We ran PBEsol (partly with r²SCAN force constants) + T-matrix on a W atom occupying a C lattice site (W_C) in 3C-SiC (F-43m, cubic) (+4 charge state, W relaxes to an interstitial-like position next to the vacated site) (remark: not checked against measurements; the defect's scattering is probably a little low; a weak resonance can come from the cell's size) and found that its resonant frequency of phonon–defect scattering is 2.6 THz.

We ran PBEsol (partly with r²SCAN force constants) + T-matrix on an In atom occupying a Zn lattice site (In_Zn) in zincite (ZnO) (net charge +1 e) (remark: not checked against measurements; the defect's scattering is probably a little low; a weak resonance can come from the cell's size) and found that its resonant frequency of phonon–defect scattering is 2.2 THz.

When Y on Si's site in diamond cubic Si (Fd-3m) (charge +1, Y relaxed off the site) is calculated with HSE06 (partly with r²SCAN force constants) + T-matrix (remark: not checked against measurements; rough, as its electronic state depends on the k-points), the resonant frequency of phonon–defect scattering is 1.9 THz.

When substitutional La (La_C) in diamond (C) (net charge +1 e) is calculated with r²SCAN + T-matrix (remark: not checked against measurements), the resonant frequency of phonon–defect scattering is 5.4 THz.

We ran r²SCAN + T-matrix on an Y atom occupying a Si lattice site (Y_Si) in zinc-blende GeSi (chemically ordered cell, net defect charge +1, Y relaxes away from the substitutional site) (remark: not checked against measurements; rough, as its electronic state depends on the k-points; the real, disordered material conducts heat much less well; sensitive to a small gap between the defect's levels) and found that its resonant frequency of phonon–defect scattering is 1.4 THz.

When a N atom occupying a Sb lattice site (N_Sb) in B3 AlSb (zero net charge) is calculated with HSE06 (partly with r²SCAN force constants) + T-matrix (remark: not checked against measurements), the resonant frequency of phonon–defect scattering is 3.2 THz.

When an Au atom occupying an In lattice site (Au_In) in cubic InP (F-43m, cubic) (neutral defect with 2 unpaired electrons) is calculated with r²SCAN + T-matrix (remark: not checked against measurements; leaves out scattering by the defect's spin or reorientation; sensitive to a small gap between the defect's levels), the resonant frequency of phonon–defect scattering is 0.88 THz.

When Y on Ga's site in zinc-blende GaAs (F-43m) (neutral) is calculated with PBEsol (partly with r²SCAN force constants) + T-matrix (remark: not checked against measurements; from a small supercell, whose images affect the defect strongly), the resonant frequency of phonon–defect scattering is 1.3 THz.

When substitutional O (O_Ge) in diamond-cubic Ge (q = -1, S = 1/2, O displaced into an interstitial-vacancy-like configuration) is calculated with r²SCAN + T-matrix (remark: not checked against measurements; leaves out scattering by the defect's spin or reorientation; rough, as an atom is too loosely held to be harmonic), the resonant frequency of phonon–defect scattering is 1.1 THz.

We ran PBEsol (partly with r²SCAN force constants) + T-matrix on a Sn atom occupying an Al lattice site (Sn_Al) in wurtzite AlN (net charge -1 e) (remark: not checked against measurements; the defect's scattering is probably a little low; a weak resonance can come from the cell's size) and found that its resonant frequency of phonon–defect scattering is 2.3 THz.

We ran r²SCAN + T-matrix on a P atom occupying a N lattice site (P_N) in beta-Si3N4 (6h position of the nitrogen sublattice, uncharged, phosphorus off the lattice site after relaxation) (remark: not checked against measurements; this method makes the pure crystal's conductivity far too high) and found that its resonant frequency of phonon–defect scattering is 4.8 THz.

We ran r²SCAN + T-matrix on a F atom occupying a P lattice site (F_P) in zinc-blende BP (F-43m, cubic) (spin-1/2 defect with net charge +1, F in an off-center position) (remark: not checked against measurements; leaves out scattering by the defect's spin or reorientation) and found that its resonant frequency of phonon–defect scattering is 4.3 THz.

When Se on N's site in wurtzite GaN (P63mc) (charge +1) is calculated with PBEsol (partly with r²SCAN force constants) + T-matrix (remark: not checked against measurements; the defect's scattering is probably a little low; a weak resonance can come from the cell's size), the resonant frequency of phonon–defect scattering is 3.1 THz.

We ran HSE06 (partly with r²SCAN force constants) + T-matrix on a W atom occupying a B lattice site (W_B) in c-BN (charge state +1, 2 unpaired electrons) (remark: not checked against measurements; the defect's scattering is probably a little low; a weak resonance can come from the cell's size; leaves out scattering by the defect's spin or reorientation; from a small supercell, whose images affect the defect strongly) and found that its resonant frequency of phonon–defect scattering is 3.4 THz.

When B incorporated on the Zn sublattice in rhombohedral IGZO (ZnInGaO₄) (R3m) (modeled as ordered, charge state q = +1) is calculated with r²SCAN + T-matrix (remark: not checked against measurements; the defect's scattering is probably a little low; a weak resonance can come from the cell's size; the real, disordered material conducts heat much less well), the resonant frequency of phonon–defect scattering is 2.2 THz.

We ran PBEsol (partly with r²SCAN force constants) + T-matrix on P on B's site in cubic BAs (F-43m) (charge +1, 1 unpaired electron) (remark: not checked against measurements; leaves out scattering by the defect's spin or reorientation; rough, as its electronic state depends on the k-points) and found that its resonant frequency of phonon–defect scattering is 2.8 THz.

We ran r²SCAN + T-matrix on an As atom occupying an O lattice site (As_O) in beta-Ga2O3 (threefold-coordinated O site (two tetrahedral Ga neighbors), +1 charge state) (remark: not checked against measurements; the defect's scattering is probably a little low; a weak resonance can come from the cell's size) and found that its resonant frequency of phonon–defect scattering is 2.0 THz.

We ran r²SCAN + T-matrix on a Zr atom occupying an Al lattice site (Zr_Al) in zinc-blende AlP (net charge +1 e) (remark: not checked against measurements; the defect's scattering is probably a little low; a weak resonance can come from the cell's size) and found that its resonant frequency of phonon–defect scattering is 2.5 THz.

When a La atom occupying a Mg lattice site (La_Mg) in periclase (MgO) (net charge +1 e) is calculated with HSE06 (partly with r²SCAN force constants) + T-matrix (remark: not checked against measurements; the defect's scattering is probably a little low; a weak resonance can come from the cell's size), the resonant frequency of phonon–defect scattering is 3.7 THz.

We ran PBEsol (partly with r²SCAN force constants) + T-matrix on a Hf atom occupying an Al lattice site (Hf_Al) in α-Al2O3 (R-3c, rhombohedral) (neutral charge state with 1 unpaired electron) (remark: not checked against measurements; leaves out scattering by the defect's spin or reorientation; the force constants are rough; sensitive to a small gap between the defect's levels) and found that its resonant frequency of phonon–defect scattering is 3.1 THz.

We ran r²SCAN + T-matrix on Sb on Be's site in wurtzite BeO (P63mc) (charge +1) (remark: not checked against measurements; the defect's scattering is probably a little low; a weak resonance can come from the cell's size) and found that its resonant frequency of phonon–defect scattering is 1.8 THz.